DD-PBE0 on HSE06 geometries run on GaN (gallium nitride), point defect Mo(i), charge +1, spin 1/2, about C3v symmetry, nucleus: Ga with 4 N at 1.92 to 1.95 Å, 4.13 Å from the atom with the most spin, mean of 3 alike (remark: the isotropic part lacks core polarization) finished: isotropic hf interaction constant a of ⁶⁹Ga = -6.15 MHz, dipolar hyperfine coupling T(⁶⁹Ga) (A∥ = A_iso + 2T) = 0.89 MHz